First-principles data

Calculations on the dissociative attachment of a free electron to FeH2(CO)2 (gas phase, products FeH(CO)2⁻ and H) with PBE0-D3(BJ)//ωB97X-D3(BJ) (remark: not checked against measurements) yield a thermochemical threshold at 0 K of 0.75 eV.
With CCSD(T)//ωB97X-D3(BJ), we obtain for the appearance of Br⁺ from gaseous TiBr2 under electron impact (co-products: TiBr + 2 e⁻) (remark: not checked against measurements) a thermochemical threshold at 0 K of 16.17 eV.
Calculations on the gas-phase dissociative electron attachment e⁻ + WF5(NEt2) → WF4(NEt2)⁻ + F with ωB97M-V//ωB97X-D3(BJ) (remark: not checked against measurements) yield a thermochemical threshold at 0 K of 2.85 eV.
With ωB97M-V//ωB97X-D3(BJ), we obtain for the dissociative attachment of a free electron to TaCl4(OSiH3) (gas phase, products TaCl3(OSiH3)⁻ and Cl) (remark: not checked against measurements; far from the other functionals; spin-contaminated) a thermochemical threshold at 0 K of 1.99 eV.
Calculations on the gas-phase dissociative electron attachment e⁻ + GeMe3(OSiMe3) → GeMe3 + OSiMe3⁻ with ωB97M-V//ωB97X-D3(BJ) (remark: not checked against measurements) yield a thermochemical threshold at 0 K of 1.88 eV.
Calculations on the gas-phase electron-impact dissociative ionization e + MnI(CO)4 → Mn(CO)4⁺ + I + 2e with PBE0-D3(BJ)//ωB97X-D3(BJ) (remark: not checked against measurements; a ground state's spin is unsure) yield a thermochemical threshold at 0 K of 9.79 eV.
Calculations on the gas-phase dissociative ionization e⁻ + InMe2(dmp) → InMe2 + dmp⁺ (rearranged) + 2 e⁻ (dmp: 3-dimethylaminopropyl) with r²SCAN-D4//ωB97X-D3(BJ) (remark: not checked against measurements) yield a thermochemical threshold at 0 K of 8.07 eV.
With B2GP-PLYP-D3(BJ)//ωB97X-D3(BJ), we obtain for the gas-phase electron-impact dissociative ionization e + Mo(CF3)F5 → MoF5⁺ + CF3 + 2e (remark: not checked against measurements) a thermochemical threshold at 0 K of 10.88 eV.
Calculations on the gas-phase ion-pair formation e⁻ + ZnEt2(OH2) → ZnEt(OH2)⁺ + C2H5⁻ + e⁻ with ωB97M-V//ωB97X-D3(BJ) (remark: not checked against measurements) yield a thermochemical threshold at 0 K of 8.60 eV.
With PBE0-D3(BJ)//ωB97X-D3(BJ), we obtain for the gas-phase ion-pair formation e⁻ + ZrMeCl2 → ZrMeCl⁺ + Cl⁻ + e⁻ (remark: not checked against measurements) a thermochemical threshold at 0 K of 8.45 eV.
With ωB97M-V//ωB97X-D3(BJ), we obtain for the gas-phase dissociative electron attachment e⁻ + SnMe3Et → SnMe3⁻ + C2H5 (remark: not checked against measurements) a thermochemical threshold at 0 K of 1.23 eV.
With B2GP-PLYP-D3(BJ)//ωB97X-D3(BJ), we obtain for the gas-phase dissociative electron attachment e⁻ + ZnMe(CH2SiMe3) → ZnMe + CH2SiMe3⁻ (remark: not checked against measurements) a thermochemical threshold at 0 K of 2.38 eV.